Computed values

When Mn2Pd3Zn [P2/m, monoclinic] is calculated with r2SCAN, the nearest neighbours (Pd–Zn) is 2.64 Å and the nearest neighbours (Mn–Pd) is 2.68 Å.
When Mg2CoGa [P63/mmc] is calculated with r2SCAN, the nearest neighbours (Co–Ga) is 2.43 Å and the nearest neighbours (Mg–Co) is 2.82 Å.